DFT results

Cl5 Li1 Na1 Y1 (space group C2/c); r²SCAN+rVV10; electron effective mass m* 2.00 m0
Br3 Cl1 Hg1 Rb2 (space group Immm); r²SCAN+rVV10; electron effective mass m* 0.55 m0
Ba2 Cd1 Se3 (space group Pnma); r²SCAN+rVV10; electron effective mass m* 0.28 m0
Fe2 Li2 O5 Ti1 (space group P1); r²SCAN+U; electron effective mass m* 6.10 m0
phenakite-type lithium zinc phosphate; r²SCAN; electron effective mass m* 0.54 m0
Cl6 In1 Pb1 Sc1 (space group P312); r²SCAN+rVV10; electron effective mass m* 6.30 m0
Cs1 P2 Pa1 (space group R$\bar{3}$m); r²SCAN+rVV10; electron effective mass m* 6.30 m0
Ca1 Cl6 K1 U1 (space group P$\bar{3}$1c); r²SCAN+U; electron effective mass m* 10.00 m0
O6 Ti1 V2 (space group C2/m); r²SCAN+U; electron effective mass m* 4.50 m0
magnesium borohydride (Mg(BH$_{4}$)$_{2}$) (space group F222); r²SCAN; electron effective mass m* 0.79 m0
K1 La1 Li2 Sb2 (space group P$\bar{3}$m1); r²SCAN+rVV10; electron effective mass m* 0.76 m0
Al1 Ba2 Pa1 S6 (space group Fm$\bar{3}$m); r²SCAN+rVV10; electron effective mass m* 49.00 m0
O (space group P42/mnm); r²SCAN+rVV10; electron effective mass m* 4.20 m0
Ac1 K1 Se4 Sr2 (space group P2/m); r²SCAN+rVV10; electron effective mass m* 0.47 m0
Br1 Cl1 Ge1 (space group P$\bar{1}$); r²SCAN+rVV10; electron effective mass m* 0.87 m0
C7H6ClN5Zn (space group P21/c); r²SCAN+rVV10; electron effective mass m* 16.00 m0